Simulation summary

formula & space group & system & functional & calculated largest E_g near the Fermi energy [eV] & calculated energy separation between the highest filled and lowest empty states [eV] & measured \\
\hline
trigonal ordered Mg0.5Zn0.5Se & P3m1, No. 156 & neutral vacancy on the selenium sublattice (next to 3 Mg and 1 Zn), 36 atoms/cell & DFT-PBE & 1.662 & 1.662 & - \\
cubic carbon (C) & Fd-3m, No. 227 & boron at a substitutional site, substitution level 1/54 & DFT-PBEsol & 3.813 & 0.000 & undoped C (diamond, Fd-3m): band gap = 5.5 eV (300 K) \\